First-principles data

Formula & Space group & System & Method & Remark & Result \\
\hline
Ge3Si3N8 & C2 & - & GGA-PBEsol & doubtful & harmonic average of the effective mass of holes over crystal directions 1.377 m_0 \\
WTe2 & - & sheet & HSE06@PBE & - & IP 4.8 eV \\
Co3Ni2Si10 & C2/m & - & GGA-PBE & - & cell length a 12.61 angstrom; b 3.801 angstrom; c-axis length 9.307 angstrom; calculated density 4.917 g/cm3; mean nearest-neighbour distance 2.308 angstrom; lattice parameter β (conventional cell) 119.5 ° \\
CoFe$_3$NiPd & Amm2, No. 38 & +1.5% axial strain in the [001] direction & GGA-PBEsol & - & net magnetic moment μ 1.7 μB/atom \\